DFT results

rhombohedral Ba₂PbSc₄O₉ in R3̄m, rhombohedral by DFT-PBEsol -> volume 14.0 Å³ per atom